Computed values

Y3PO3 (P-1), neutral oxygen self-interstitial, 28-atom host supercell
functional: DSH
computed widest gap near the Fermi level: 2.469 eV
computed gap between filled and empty levels: 2.469 eV

α-Ga4GeO8
functional: RS-DDH
computed widest gap near the Fermi level: 5.230 eV
computed gap between filled and empty levels: 5.230 eV

CsRbNa2S2 (P4mm), lithium replacing sodium, site fraction 1/8
functional: DFT-r2SCAN
computed widest gap near the Fermi level: 3.003 eV
computed gap between filled and empty levels: 3.003 eV

Ba2Ca2As2O (I4/mmm), germanium replacing arsenic, site fraction 1/10
functional: PBE0-1/3
remark: doubtful
computed widest gap near the Fermi level: 1.665 eV